First-principles data

Calculations on a full inhibitor layer of hexanethiol (bound by HexSH + OH* → C6H13S* + H2O) on amorphous Al₂O₃ with 7.2 OH/nm² (supercell area 1.11 nm², surface density 4.5 molecules per nm²) with r²SCAN+rVV10 (remark: one patch of a glass that a learned potential made; the slab has a lower form) yield a mean S-Al bond length to the surface of 2.32 Å, a mean Bader charge of the largest adsorbed fragment of a molecule of -0.78 e and a μ_cell(inhibited) − μ_cell(uninhibited), positive for the positive end outward of -0.06 e Å.